{"compound": "Br loss from SiBr3N(CH3)2* to give SiBr2N(CH3)2* and Br* on the Si-terminated (210) facet of HfSi (axis convention b < c < a)", "method": "harmonic transition-state theory on RPBE//rev-vdW-DF2", "remark": "the saddle is mainly another motion than the bond's breaking; the reactant is unbound in this method, so this means little", "lg(k_fwd/s⁻¹) at 200 °C": 7.2, "lg(k_fwd/s⁻¹) at 300 °C": 7.9, "lg(k_fwd/s⁻¹) at 400 °C": 8.4}
{"compound": "loss of one H atom from adsorbed AlH2 to the surface, forming AlH* and H*, on Al-terminated Ni2Al3(10-11)", "method": "harmonic transition-state theory on optB88-vdW//rev-vdW-DF2", "remark": "the same calculation in rev-vdW-DF2 missed its lab check on barriers", "lg(k_fwd/s⁻¹) at 200 °C": 11.5, "lg(k_fwd/s⁻¹) at 300 °C": 11.8, "lg(k_fwd/s⁻¹) at 400 °C": 12.1, "lg(k_rev/s⁻¹) at 300 °C, site-normalised, unit coverages": 9.3}